Crystal; Symmetry; System; Functional; Remark; Result
ordered Hf₀.₅Zr₀.₅O₂; Cmmm; Ge dopant on a Zr site; HSE06; "the carriers may be the host's own; a charge may not be stable"; highest stable charge 2 e
zinc-blende GaAs; F4̄3m; Cd dopant on a Ga site; HSE06; not checked against measurements; "highest stable charge 0.00 e; lowest stable charge -1 e"